{"formula": "SbBP2", "sg": "P3m1, trigonal", "xc": "PET-OMat-S (machine-learned potential)", "atomic volume [Å³/atom]": 19.0}
{"formula": "nickel monosilicide (NiSi)", "sg": "Pmmn, orthorhombic", "case": "biaxial ε∥ = +3.6%, (010) plane", "xc": "SevenNet-0 (machine-learned potential)", "remark": "doubtful: it relaxed to a cell whose proportions differ from the given one's by over 8%", "energy relative to the unstrained structure [meV atom⁻¹]": 10.35, "average in-plane normal stress (+ tensile, − compressive) [GPa]": 4.389}
{"formula": "ZnHgCdSe3", "sg": "P3m1, trigonal", "xc": "DFT-r2SCAN", "average electron effective mass [mₑ]": 0.05}
{"formula": "VTaC2", "sg": "P4/mmm, tetragonal", "case": "in the unit cell of TaVN2", "xc": "DFT-PBE", "density of states within about 0.2 eV of the Fermi energy [states/eV per atom]": 0.480, "mean Fermi speed [10⁵ m/s]": 5.414}